Calculated properties

AgCu₃P₄Se₄ in Pm / DFT-HSE06 (remark: doubtful: it includes the strain energy of another functional's geometry) / ΔH_mix relative to CuPSe (Pnma) and AgPSe (Pnma): 8.735 meV per atom
Ag₃CuP₄Se₄ in Pm / DFT-HSE06 (remark: doubtful: it includes the strain energy of another functional's geometry) / ΔH_mix relative to CuPSe (Pnma) and AgPSe (Pnma): 7.687 meV per atom